| formula | case | functional | result |
|---|---|---|---|
| one Pd atom filling a single Cu vacancy 3.5 Å beneath the Al-terminated (001) facet of CuAl2 (θ) | - | rev-vdW-DF2 | height of Pd above the clean surface's top atoms -3.39 Å; displacement of Pd from the lattice site 0.07 Å; distance from Pd to the nearest Cu 2.54 Å; distance from Pd to the nearest Al 2.57 Å; Bader charge of Pd -2.74 e; largest displacement of a host atom 0.21 Å |
| one palladium atom incorporated on the molybdenum sublattice of Mo3Si at 1.5 Å below the silicon-terminated (110) face | Pd shifts off the site during geometry optimization | rev-vdW-DF2 | height of Pd above the clean surface's top atoms 0.05 Å; displacement of Pd from the lattice site 1.58 Å; distance from Pd to the nearest Si 2.34 Å; distance from Pd to the nearest Mo 2.75 Å; Bader charge of Pd -0.72 e; largest displacement of a host atom 0.19 Å |
| one palladium atom incorporated on the iridium sublattice of IrSi at 3.5 Å below the silicon-terminated (011) face | lattice constants ordered b < a < c | rev-vdW-DF2 | height of Pd above the clean surface's top atoms -3.43 Å; displacement of Pd from the lattice site 0.12 Å; distance from Pd to the nearest Si 2.43 Å; distance from Pd to the nearest Ir 2.80 Å; Bader charge of Pd -0.56 e; largest displacement of a host atom 0.17 Å |